Simulation summary

tetragonal Y₄Ru₃In (P4/mmm) was studied in HSE06 (remark: doubtful: it includes the strain energy of another functional's geometry), where its enthalpy of formation equals -0.47 eV per atom.
hexagonal Mg₄IrCuGe₂ (P6̄m2) was studied in HSE06, where its enthalpy of formation equals -0.33 eV per atom.
monoclinic KRb₂Sc₃Te₆ (Cm) was studied in LDA, where its enthalpy of formation equals -1.32 eV per atom.
trigonal Co₂AlSi₂ (P3̄m1) was studied in HSE06, where its enthalpy of formation equals -0.36 eV per atom.
Within r²SCAN, rhombohedral CaCd₂Zn₂Te₅ (R3m) is found to have an enthalpy of formation of -0.73 eV per atom.
orthorhombic CdBiP (I2₁2₁2₁) was studied in r²SCAN, where its enthalpy of formation equals 0.00 eV per atom.
Within PBEsol, cubic MgScPtAg (F4̄3m) is found to have an enthalpy of formation of -0.69 eV per atom.
Within SCAN, trigonal AgCu₃Pt₂ (P3m1) is found to have an enthalpy of formation of -0.10 eV per atom.